Formula & Symmetry & System & Theory & Calculated smallest direct gap [eV] \\
\hline
Al2 O6 Pb1 Ti1 (001) surface & C2/c, #15 & 5.5 Å film & DFT-r2SCAN & 3.465 \\
LiBaInCl6 & P312 & (11-20) surface, 9.9 Å film & HISS & 5.266 \\